First-principles data

We ran r2SCAN+rVV10 on a single Cu adatom on W(110) with Mg in a quarter of its top layer (remark: the added element's arrangement is assumed) and found that its distance to the nearest W atom (at its lowest site) is 2.55 Å, its height above the clean surface's outermost atom (at its lowest site) is 1.09 Å, its Bader charge (at its lowest site) is -0.49 e and its magnitude of its Hirshfeld spin moment (at its lowest site) is 0.00 μB.